Simulation summary

formula & symmetry & system & functional & remark & result \\
\hline
InVSe2 & P-6m2 & (11-20) surface, 8.2 Å film & PBEsol & - & vacuum work function 4.53 eV \\
CaCuIn$_4$ & P2$_1$/m & In$_{\mathrm{Cu}}$ (q = 0) center, 24-atom supercell, referenced to the pure elements & optB88-vdW & doubtful: it includes the strain energy of another functional's geometry & ΔE$_f$ 1.42 eV \\
KSnF$_3$ & R-3 & (10-11) face, thickness t = 16.0 Å & SevenNet-0 (machine-learned potential) & - & surface formation energy 0.30 J/m^2 \\
Pb$_4$SnSeTe$_4$ & I4mm & (110) face, thickness t = 6.4 Å & HSE06 & - & surface formation energy 0.08 J/m^2 \\
C14 Laves phase NbCo$_2$ & - & Ta$_{\mathrm{Nb}}$ center, 1 out of 12 & SevenNet-0 (machine-learned potential) & - & energy of substitution -0.25 eV \\
Nb3GaC & Cmcm & neutral Nb vacancy (15-fold site), 30-atom cell & HSE06 & - & density of electronic states g(E) within roughly 0.4 eV on either side of the Fermi level 0.383 states/eV per atom \\
SrAu$_2$AgZn$_2$ & P-3m1 & (11-20) face, thickness t = 6.7 Å & r2SCAN & - & vacuum work function 3.68 eV \\
Zr$_2$Pd$_3$NiAl$_2$ & P3m1 & (11-20) face, thickness t = 6.3 Å & HISS & doubtful: it includes the strain energy of another functional's geometry & surface formation energy 1.99 J/m^2 \\
Pd$_2$Te$_2$SeS & P2$_1$ & S$_{\mathrm{Te}}$ (q = 0) center (site 1 of 2), 24-atom supercell, referenced to the pure elements & r2SCAN & doubtful: it includes the strain energy of another functional's geometry & ΔE$_f$ -0.41 eV \\
FeIr$_4$Zn & P4/mmm & - & MACE-MPA-0 (machine-learned potential) & not the ground state & modulus of rigidity (Hill average) 114.4 GPa; Hill Young's modulus E$_H$ 296.5 GPa; single-crystal elastic constant C11 496.2 GPa; single-crystal elastic constant C12 102.4 GPa; single-crystal elastic constant C13 177.1 GPa; single-crystal elastic constant C33 298.9 GPa \\
SnGe$_2$ & I4$_1$/amd & (101) face, 8.2 Å thick hydrogen-passivated film & MACE-MPA-0 (machine-learned potential) & - & surface energy referenced to the bulk and molecular H$_2$ 0.326 J/m^2 \\
Mo$_2$SSe$_2$Te & R3m & V$_{\mathrm{Te}}$ (q = 0) center, 24-atom simulation cell & HSE06 & - & calculated largest E$_g$ near the Fermi energy 0.817 eV; calculated occupied-unoccupied gap 0.817 eV \\